Computed values

| formula | symmetry | case | theory | remark | result |
|---|---|---|---|---|---|
| Ba3CaRu2O9 | P63/mmc | neutral Ru interstitial, 30-atom cell | HSE06 | not the ground state | theoretical maximum gap around the Fermi energy 1.458 eV; theoretical occupied-unoccupied gap 1.458 eV; net spin magnetic moment per cell 8 μ_B; maximum local spin moment 1.581 μ_B |
| TaV$_{2}$W$_{3}$ | P4/mmm, No. 123 | Re$_{\mathrm{W}}$ (next to 8 V and 6 W), 1/12 substitution | r²SCAN | - | density of states N(E) averaged over approximately E$_{F}$ ± 0.4 eV 0.738 states/eV per atom |
| PtAg$_{3}$ | Pm-3m, No. 221 | Al$_{\mathrm{Pt}}$, 1/8 substitution | LDA | doubtful: it includes the strain energy of another functional's geometry | substitution energy -0.95 eV |
| Zr2TaSeS4Te | Cm | - | r2SCAN+D3(BJ) | - | mean atomic volume 23.6 Å^3/atom |